According to r2SCAN+rVV10, the reaction Zr(dmae)2* + F* + Hdmae(g) → Zr(dmae)3* + HF(g) (dmae = 2-dimethylaminoethoxide) at the added Zr atom (originally bonded to 6 F) on β-ZrF4(100) with one added ZrF4 unit (1.54 nm² cell) (remark: not checked against measurements) has a reaction energy of the ligand's uptake of -0.20 eV.